- Te2Se (P63mc): AMSET (on HSE06's bands) mobility of electrons in the photodiode 253.4 cm²/(V s), mobility of holes in the photodiode 85.6 cm²/(V s)
- CuHg2AlS4 (I-4), wavelength: 940, thickness: 600, diameter: 5, bias: 1.2, gap: HSE06, bands: hse06, shift: -0.11: AMSET (on HSE06's bands) (remark: with an input set by hand) mobility of electrons in the photodiode 176.0 cm²/(V s), mobility of holes in the photodiode 11.4 cm²/(V s)
- Ruddlesden-Popper Ba2ZrO4 (I4/mmm): AMSET (on r2SCAN's bands) mobility of electrons in the photodiode 34.2 cm²/(V s), mobility of holes in the photodiode 4.8 cm²/(V s)
- ordered Mg0.5Hg0.5Te (R3m), wavelength: 355, thickness: 2000, diameter: 80, bias: 5, gap: HSE06, bands: hse06: AMSET (on HSE06's bands) mobility of electrons in the photodiode 630.0 cm²/(V s), mobility of holes in the photodiode 83.5 cm²/(V s)
- gamma-Y2Si2O7: AMSET (on r2SCAN's bands) mobility of electrons in the photodiode 41.0 cm²/(V s), mobility of holes in the photodiode 3.3 cm²/(V s)
- Tl2Cu2SnTe4 (Fmm2): AMSET (on r2SCAN's bands) mobility of electrons in the photodiode 117.7 cm²/(V s), mobility of holes in the photodiode 32.4 cm²/(V s)
- CaGe3Se4 (Pm): AMSET (on HSE06's bands) mobility of electrons in the photodiode 53.6 cm²/(V s), mobility of holes in the photodiode 201.5 cm²/(V s)
- NaAlP2S6 (P-31c), wavelength: 213, thickness: 1000, diameter: 30, bias: 2, gap: HSE06, bands: semilocal: AMSET (on r2SCAN's bands) mobility of electrons in the photodiode 50.2 cm²/(V s), mobility of holes in the photodiode 8.5 cm²/(V s)